Simulation summary

At the PBEsol ΔSCF on r2SCAN geometries level, a Ta$_{\mathrm{W}}$ center in 2H-WSe$_{2}$ [P6$_{3}$/mmc] (2H polytype, at the measured lattice, charge -1, atom: W with 6 Se at 2.52 to 2.53 Å, 3.3 Å from the defect) (remark: such values missed their lab check, which had only other elements) shows a core-level W 4f binding-energy shift (relative to the perfect crystal) of -0.43 eV.
According to r2SCAN, a Zn atom (bonded to 5 O at 1.99 to 2.15 Å) in InGaZnO$_{4}$ in a low-density amorphous state at 5.24 g/cm³ (defect-free, quenched sample 5) (remark: such values missed their lab check; a learned potential made the glass) has a quadrupole coupling C_Q of ⁶⁷Zn of 13.3 MHz and a field-gradient asymmetry η of 0.26.
According to r2SCAN, the Si$_{\mathrm{Al}}$–O$_{\mathrm{N}}$ complex in wurtzite AlN (charge 0) has a Bader charge of Al (mean over 2 atoms 5.2 Å from the defect's centre) of 2.40 e.
At the r2SCAN level, an O atom (bonded to 4 In; 3.21 Å from the defect) at interstitial H (charge -1; as H on metal; nearest metals In at 1.8 Å, In at 1.9 Å, In at 3.2 Å, In at 3.3 Å and In at 3.4 Å) in amorphous In2O3 (remark: not checked against measurements; a learned potential made the glass; usually not the lowest form at this charge; includes a lasting rearrangement of the glass; without the cell's charged background, about 0.2 eV higher per unit of positive charge; with the core hole its sign may differ) shows an initial-state O 1s binding-energy shift (relative to its element's mean in the defect-free film) of 0.07 eV and an initial-state O 1s binding-energy shift (relative to the same atom without the defect) of 0.12 eV.
According to ωB97M-V/SMD//B3LYP-D4, aqueous-phase silicon–nitrogen bond cleavage by H$_{3}$PO$_{4}$ in hydrogen-rich nitride or polysilazane modeled as the SiH$_{3}$–NHSiH$_{3}$ cluster (3 further explicit waters, etchant at 1 mol/L, direct path with no adduct) (remark: this method missed its lab check; ωB97M-V's Si-N barriers are far below those from measured etch rates) has a gas-phase electronic part of the Gibbs energy barrier at 25 °C of -79.7 kJ/mol, a continuum solvation part of the Gibbs energy barrier at 25 °C of 61.5 kJ/mol, a zero-point part of the Gibbs energy barrier at 25 °C of 16.2 kJ/mol, a thermal enthalpy part of the Gibbs energy barrier at 25 °C of -4.5 kJ/mol and an entropic (-TΔS) part of the Gibbs energy barrier at 25 °C of 61.6 kJ/mol.
According to r2SCAN, a Zn atom (bonded to 5 O; 3.28 Å from the defect) at an O vacancy holding two H (charge 0; as two H on metals; the missing O was bonded to 1 In, 1 Ga and 1 Zn; nearest metals Ga at 2.2 Å, Zn at 2.2 Å, In at 2.3 Å, Zn at 3.3 Å and Zn at 3.5 Å) in amorphous In-Ga-Zn oxide (In:Ga:Zn = 1:3:6) (remark: such values missed their lab check; a learned potential made the glass) has a quadrupole coupling C_Q of ⁶⁷Zn of 20.4 MHz and a field-gradient asymmetry η of 0.35.
At the ωB97M(2)//PBE0-D3(BJ) level, the gas-phase reaction Zn(C5Me5)2 → Zn(C5Me5) + C5Me5 (remark: not checked against measurements) shows a bond dissociation enthalpy at 298 K of 240.5 kJ/mol.
According to B2GP-PLYP-D3(BJ)//ωB97X-D3(BJ), gaseous WClBr2 (name: dibromochlorotungsten) (remark: not checked against measurements; a ground state's spin is unsure) has an adiabatic ionization energy of 7.91 eV.
At the r2SCAN+rVV10 level, an isolated Rh atom on unsupported graphene with a tetravacancy centred on one C site, its three neighbours also missing (where it lands) (remark: this method missed its lab check) shows a distance from the sheet's mid-plane of 0.00 Å.
At the scalar-relativistic LDA level, an isolated system of one neutral aluminum atom and one neutral iron atom (lowest electronic state found, head-on collision, by centre-of-mass energy) (remark: not checked against measurements) shows a distance of closest approach (at 1 eV) of 1.614 Å, a distance of closest approach (at 3 eV) of 1.522 Å, a distance of closest approach (at 10 eV) of 1.334 Å, a distance of closest approach (at 30 eV) of 1.113 Å, a distance of closest approach (at 100 eV) of 0.876 Å and a distance of closest approach (at 300 eV) of 0.654 Å.
At the PBEsol level, the band of the antisymmetric Hf-Cl stretch of Cl bonded to Hf (mixed with the torsion of OH bonded to Si; one mode per cell) at the reacting site before the step O-HfCl3* + N2H4 → O-HfCl2(NHNH2)* + HCl (earlier: HfCl4 binds at O-H and loses Cl as HCl) on alpha-cristobalite SiO$_{2}$ (101) surface carrying 4.9 × 10¹⁴ single silanols/cm² (1.6 nm² cell) (remark: not checked against measurements; less sure, as it couples to atoms that were held; rough, from few k-points) shows an infrared intensity (per cell, summed over both in-plane directions) of 230 km/mol.
At the harmonic transition-state theory on optB88-vdW//rev-vdW-DF2 level, the reaction TiCl4* → TiCl3* + Cl* on Si-terminated C54-TiSi2(111) precovered with 5.9 Cl per nm² (1.36 nm² cell) (remark: the same calculation in rev-vdW-DF2 missed its lab check on clean surfaces' barriers; the surface itself rearranges; may be too fast, as any rise to the separated fragments isn't counted) shows a log10 of the reaction probability per collision from the gas (300 °C, if the layer doesn't block it) of -3.6.
At the r2SCAN level, the Li$_{\mathrm{i}}$–Li$_{\mathrm{Ga}}$ complex in wurtzite GaN [P6$_{3}$mc] (charge -1, Cs symmetry, local vibrational mode: the highest of 9 found about its light atoms) (remark: further local modes may be missing) shows a share of the mode's kinetic energy (on the defect's Li with the shorter distance to its nearest N) of 0.70, a share of the mode's kinetic energy (on an N 1.85 Å from the defect's Li) of 0.16, a share of the mode's kinetic energy (on the defect's Li with the longer distance to its nearest N) of 0.08 and an angle of the motion from the c axis (for the defect's Li with the shorter distance to its nearest N) of 72 degrees.
At the detailed balance with unit sticking on optB88-vdW//rev-vdW-DF2 level, c-[C(CHCH$_{3}$)CHCHCHCH] adsorbed on NiSi$_{2}$(111) with Si termination (remark: the same calculation in rev-vdW-DF2 missed its lab check on binding energies) shows a log10 of the desorption rate constant in s⁻¹ (200 °C) of -4.1, a log10 of the desorption rate constant in s⁻¹ (300 °C) of -0.1 and a log10 of the desorption rate constant in s⁻¹ (400 °C) of 2.7.
According to ωB97X-D3(BJ), the pre-reaction complex of the gas-phase ligand exchange ReF$_{6}$ + Al(CH$_{3}$)$_{3}$ → Re(CH$_{3}$)F$_{5}$ + Al(CH$_{3}$)$_{2}$F (doublet) has a Re-F distance (bond that the reaction breaks) of 1.88 Å, a Re-F Mayer bond order (bond that the reaction breaks) of 0.83, a Al-C distance (bond that the reaction breaks) of 1.96 Å, a Al-C Mayer bond order (bond that the reaction breaks) of 1.04, a Re-C distance (bond that the reaction forms) of 4.01 Å and a Re-C Mayer bond order (bond that the reaction forms) of 0.00.
At the optB88-vdW//r2SCAN+rVV10 level, the reaction [C6H17N2Si]* + TiCl4 → Cl* + [C6H17N2Si]TiCl3* at a full inhibitor layer of bis(dimethylamino)dimethylsilane (bound by SiMe2(NMe2)2 → SiC6H17N2* + ½ H2; 1.9 per nm²) on clean Ru(0001) (1.57 nm² cell) (remark: not checked against measurements; from a constrained structure, not a true saddle) shows a transition-state energy (relative to the separated reactants) of -0.56 eV.
According to RPBE//r2SCAN+rVV10, the reaction GeH4(g) → GeH3* + H* (dissociative adsorption) at the two atoms of one dimer (bare Si and bare Si) on bare Si$_{0.75}$Ge$_{0.25}$(001)-2×1 surface (2.41 nm² cell) (remark: not checked against measurements; one random arrangement of the alloy) has an adsorption energy before reaction (negative if bound) of 0.07 eV and a reaction energy (from the separated reactants to the product) of -1.75 eV.
At the HSE06-D3//r2SCAN+rVV10 level, iPrOH adsorbed on bare monoclinic WO3(001) (coverage 0.92 per nm², intact) (remark: distant slab atoms move, so it may depend on the cell's size) shows an adsorption energy (negative if bound) of -1.29 eV.
According to PBEsol, Co substituting for Si at the Σ9 (221)[1-10] symmetric tilt grain boundary in fluorite CoSi2 (one antisite atom per 1.27 nm²) (remark: not checked against measurements; a lower, rearranged form isn't counted; the antisite atom relaxes over 1 Å off that site) has a segregation energy from a substitutional site in bulk CoSi2 (negative if bound) (most stable site) of -1.15 eV.
At the LC-ωPBE-D3(BJ)/SMD//B3LYP-D4 level, the aqueous cleavage of the Si-O bond of SiF3-OB(OH)2 (a cluster model of borosilicate glass) by water (helped by H3PO4) (3 further explicit waters, etchant at 1 mol/L, associative path) (remark: this method missed its lab check) shows a Gibbs energy of the product complex relative to the separated reactants (25 °C) of 4.4 kJ/mol.
According to rev-vdW-DF2, the surface reaction SiI$_{4}$(a) → SiI$_{3}$(a) + I(a) on the Si termination of TiSi(210) (unit cell axes b < c < a) (remark: not checked against measurements; an adsorbate has partly split) has a reaction energy (each species adsorbed separately) of -0.25 eV.
According to r2SCAN+rVV10, the reaction Si-O + H2O → Si-OH + H-O of one molecule with one Si-O bond in borophosphosilicate glass (Si$_{28}$B$_{6}$P$_{4}$O$_{75}$, B:P:Si = 3:2:14) (at one 1.65 Å bond picked for a low product, with the attacked Si bonded to 4 O, and the leaving O to 1 P and 1 Si at an angle of 137° to the bond, at the transition state) (remark: the glass is a bond-switching model) has a distance from the attacked Si to the leaving O of 2.26 Å, a distance from the attacked Si to the molecule's O of 1.71 Å, a distance from the molecule's O to the transferred H of 1.01 Å and a distance from the leaving O to the transferred H of 1.53 Å.
According to PBE0-D3(BJ), the gas-phase reaction TiF4 + H2S → TiF3(SH) + HF (remark: not checked against measurements; the saddle lies below the separated products; the barrier from the reactants' complex may be much higher) has an activation enthalpy at 298 K (one step, from separated reactants) of 70.3 kJ/mol and an activation entropy at 298 K and 1 bar (one step, from separated reactants) of -132 J/(mol K).
At the ωB97M-V//ωB97X-D3(BJ) level, gaseous SiCpH2⁻ (rearranged, anion of: (cyclopentadienyl)dihydridosilicon) shows a ground-state spin multiplicity of 1.